Hf0.5Zr0.5O2:Mg (6.25 cat%) in the monoclinic P21/c phase with compensating V_O on 3.12% of sites, no applied stress, one SQS realization with cell contents Hf15Zr15Mg2O62 | r2SCAN+rVV10 | effective coordination number of oxygen: 3.4 | mean bond length around O: 2.127 Å
Mg-doped polar orthorhombic Hf0.5Zr0.5O2 (Pca2₁) with Mg on 3.12% of cation sites and charge-compensating vacancies on 1.56% of O sites, polar-phase (111) in-plane lattice, ε∥ = +3%, this phase in its lowest-energy epitaxial orientation, single quasirandom Zr16Hf15MgO63 supercell | r2SCAN+rVV10 | effective coordination number of oxygen: 3.3 | mean bond length around O: 2.145 Å
Pca2₁ Hf0.5Zr0.5O2 with 6.25% Ti on the cation sites, polar-phase (001) in-plane lattice, ε∥ = +3%, this phase in its lowest-energy epitaxial orientation, single quasirandom Hf15Zr15Ti2O64 supercell | r2SCAN+rVV10 | effective coordination number of oxygen: 3.2 | mean bond length around O: 2.124 Å
ZrO2, tetragonal, S.G. P42/nmc, cation sites 3.12% Mg and 6.25% Ta, no applied stress, one SQS realization with cell contents Zr29Ta2MgO64 | r2SCAN+rVV10 | effective coordination number of oxygen: 3.2 | mean bond length around O: 2.137 Å
antipolar Pbca-HfO2 with 3.12% of the host cations replaced by lanthanum and 3.12% by niobium, no applied stress, one SQS realization with cell contents Hf30LaNbO64 | r2SCAN+rVV10 | effective coordination number of oxygen: 3.4 | mean bond length around O: 2.132 Å
Hf0.5Zr0.5O2:Mg (9.38 cat%) in the monoclinic P21/c phase with compensating V_O on 4.69% of sites, no applied stress, one SQS realization with cell contents Zr15Hf14Mg3O61 | r2SCAN+rVV10 | effective coordination number of oxygen: 3.4 | mean bond length around O: 2.124 Å
polar orthorhombic (Pca21) ZrO2 with Al on 6.25% of the cation sites and Ta on 6.25% of the cation sites, stress-free, one quasi-random Zr28Al2Ta2O64 cell | r2SCAN+rVV10 | effective coordination number of oxygen: 3.3 | mean bond length around O: 2.116 Å
La-Ta co-doped m-ZrO2 (P21/c), 3.12 cat% La and 3.12 cat% Ta, no applied stress, one SQS realization with cell contents Zr30LaTaO64 | r2SCAN+rVV10 | effective coordination number of oxygen: 3.4 | mean bond length around O: 2.143 Å
non-polar orthorhombic (Pbcn) HfO2 with Al on 6.25% of the cation sites and Nb on 6.25% of the cation sites, stress-free, one quasi-random Hf28Al2Nb2O64 cell | r2SCAN+rVV10 | effective coordination number of oxygen: 2.9 | mean bond length around O: 2.060 Å
orthorhombic antipolar Hf0.5Zr0.5O2 (space group No. 61, Pbca) containing barium on 9.38% of its cation sites and charge-balancing oxygen vacancies on 4.69% of its O sites, no applied stress, one SQS realization with cell contents Zr15Hf14Ba3O61 | r2SCAN+rVV10 | effective coordination number of oxygen: 3.1 | mean bond length around O: 2.134 Å
orthorhombic antipolar Hf0.5Zr0.5O2 (space group No. 61, Pbca) containing gadolinium on 6.25% of its cation sites and charge-balancing oxygen vacancies on 1.56% of its O sites, polar-phase (111) in-plane lattice, ε∥ = +2%, this phase in its lowest-energy epitaxial orientation, single quasirandom Hf15Zr15Gd2O63 supercell | r2SCAN+rVV10 | effective coordination number of oxygen: 3.4 | mean bond length around O: 2.156 Å
Si,Sn-codoped polar orthorhombic HfO2 (Pca2₁) with 3.12% Si and 3.12% Sn on the cation sites, no applied stress, one SQS realization with cell contents Hf30SiSnO64 | r2SCAN+rVV10 | effective coordination number of oxygen: 3.3 | mean bond length around O: 2.105 Å
ZrO2 in the polar orthorhombic Pca2_1 structure with Ga replacing 6.25% and Sc replacing 6.25% of the cations, charge-balanced by vacancies on 3.12% of the O sites, no applied stress, one SQS realization with cell contents Zr28Ga2Sc2O62 | r2SCAN+rVV10 (remark: the polar phase is strongly distorted) | effective coordination number of oxygen: 3.3 | mean bond length around O: 2.119 Å
monoclinic (P21/c) ZrO2 with Al on 6.25% and Sc on 6.25% of cation sites and compensating vacancies on 3.12% of O sites, no applied stress, one SQS realization with cell contents Zr28Al2Sc2O62 | r2SCAN+rVV10 | effective coordination number of oxygen: 3.3 | mean bond length around O: 2.115 Å
Pca2₁ Hf0.5Zr0.5O2 with 3.12% Ge on the cation sites, no applied stress, one SQS realization with cell contents Zr16Hf15GeO64 | r2SCAN+rVV10 | effective coordination number of oxygen: 3.3 | mean bond length around O: 2.125 Å
ZrO2, tetragonal, S.G. P42/nmc, cation sites 6.25% La and 6.25% Ta, polar-phase (001) in-plane lattice, ε∥ = 0%, this phase in its lowest-energy epitaxial orientation, single quasirandom Zr28La2Ta2O64 supercell | r2SCAN+rVV10 | effective coordination number of oxygen: 3.1 | mean bond length around O: 2.137 Å
orthorhombic antipolar Hf0.5Zr0.5O2 (space group No. 61, Pbca) containing manganese on 9.38% of its cation sites and charge-balancing oxygen vacancies on 4.69% of its O sites, no applied stress, one SQS realization with cell contents Zr15Hf14Mn3O61 | r2SCAN+rVV10 | effective coordination number of oxygen: 3.4 | mean bond length around O: 2.136 Å
orthorhombic antipolar Hf0.5Zr0.5O2 (space group No. 61, Pbca) containing yttrium on 6.25% of its cation sites and charge-balancing oxygen vacancies on 1.56% of its O sites, no applied stress, one SQS realization with cell contents Hf15Zr15Y2O63 | r2SCAN+rVV10 | effective coordination number of oxygen: 3.4 | mean bond length around O: 2.142 Å
P21/c monoclinic phase of Hf0.5Zr0.5O2 with Si dopants occupying 9.38% of cation sites, no applied stress, one SQS realization with cell contents Zr15Hf14Si3O64 | r2SCAN+rVV10 (remark: the monoclinic phase is strongly distorted) | effective coordination number of oxygen: 2.9 | mean bond length around O: 2.041 Å
polar orthorhombic (Pca21) Hf0.5Zr0.5O2 with W on 12.5% of the cation sites and compensating vacancies on 6.25% of the cation sites, stress-free, one quasi-random Zr14Hf12W4O64 cell | r2SCAN+rVV10 (remark: the polar phase is strongly distorted) | effective coordination number of oxygen: 2.8 | mean bond length around O: 2.064 Å
polar orthorhombic (Pca21) HfO2 with Y on 6.25% of the cation sites, Gd on 6.25% of the cation sites and compensating vacancies on 3.12% of the O sites, stress-free, one quasi-random Hf28Y2Gd2O62 cell | r2SCAN+rVV10 | effective coordination number of oxygen: 3.3 | mean bond length around O: 2.137 Å
tetragonal (P42/nmc) Hf0.5Zr0.5O2 with Ge on 6.25% of the cation sites, clamped to the polar phase's (111) plane at +1% biaxial strain, in its own lowest orientation, one quasi-random Hf15Zr15Ge2O64 cell | r2SCAN+rVV10 (remark: the tetragonal cell is distorted, and is tetragonal only on average) | effective coordination number of oxygen: 3.0 | mean bond length around O: 2.091 Å
orthorhombic antipolar Hf0.5Zr0.5O2 (space group No. 61, Pbca) containing beryllium on 9.38% of its cation sites and charge-balancing oxygen vacancies on 4.69% of its O sites, no applied stress, one SQS realization with cell contents Zr15Hf14Be3O61 | r2SCAN+rVV10 | effective coordination number of oxygen: 3.0 | mean bond length around O: 2.047 Å
Al-Ta co-doped m-HfO2 (P21/c), 6.25 cat% Al and 6.25 cat% Ta, polar-phase (001) in-plane lattice, ε∥ = -2%, this phase in its lowest-energy epitaxial orientation, single quasirandom Hf28Al2Ta2O64 supercell | r2SCAN+rVV10 | effective coordination number of oxygen: 3.3 | mean bond length around O: 2.089 Å
Y,Ta-codoped polar orthorhombic HfO2 (Pca2₁) with 6.25% Y and 6.25% Ta on the cation sites, no applied stress, one SQS realization with cell contents Hf28Y2Ta2O64 | r2SCAN+rVV10 | effective coordination number of oxygen: 3.4 | mean bond length around O: 2.129 Å
P21/c Hf0.5Zr0.5O2 co-doped with 3.12% Y on the cation sublattice and 1.56% H on the anion sublattice, no applied stress, one SQS realization with cell contents Zr16Hf15YO63H | r2SCAN+rVV10 | effective coordination number of oxygen: 3.4 | mean bond length around O: 2.137 Å | effective coordination number of hydrogen: 2.8 | mean bond length around H: 2.127 Å
non-polar orthorhombic HfO2 (space group Pbcn) co-doped with 6.25 cat.% La and 3.12 cat.% Mo, no applied stress, one SQS realization with cell contents Hf29La2MoO64 | r2SCAN+rVV10 | effective coordination number of oxygen: 2.8 | mean bond length around O: 2.078 Å
La-doped polar orthorhombic Hf0.75Zr0.25O2 (Pca2₁) with La on 6.25% of cation sites and charge-compensating vacancies on 1.56% of O sites, no applied stress, one SQS realization with cell contents Hf23Zr7La2O63 | r2SCAN+rVV10 | effective coordination number of oxygen: 3.3 | mean bond length around O: 2.137 Å
Gd,Nb-codoped polar orthorhombic ZrO2 (Pca2₁) with 6.25% Gd and 6.25% Nb on the cation sites, no applied stress, one SQS realization with cell contents Zr28Gd2Nb2O64 | r2SCAN+rVV10 | effective coordination number of oxygen: 3.3 | mean bond length around O: 2.142 Å
Sc-doped polar orthorhombic Hf0.5Zr0.5O2 (Pca2₁) with Sc on 6.25% of cation sites and charge-compensating vacancies on 1.56% of O sites, polar-phase (111) in-plane lattice, ε∥ = -1%, this phase in its lowest-energy epitaxial orientation, single quasirandom Hf15Zr15Sc2O63 supercell | r2SCAN+rVV10 | effective coordination number of oxygen: 3.4 | mean bond length around O: 2.128 Å
tetragonal (P42/nmc) Hf0.5Zr0.5O2:Nd with Nd at a cation-site fraction of 18.8% and compensating V_O at an O-site fraction of 4.69%, no applied stress, one SQS realization with cell contents Hf13Zr13Nd6O61 | r2SCAN+rVV10 (remark: the tetragonal cell is distorted, and is tetragonal only on average; nearer to cubic than to tetragonal) | effective coordination number of oxygen: 3.4 | mean bond length around O: 2.168 Å
antipolar Pbca-HfO2 with 12.5% of the host cations replaced by aluminum and 12.5% by tantalum, no applied stress, one SQS realization with cell contents Hf24Al4Ta4O64 | r2SCAN+rVV10 | effective coordination number of oxygen: 3.3 | mean bond length around O: 2.091 Å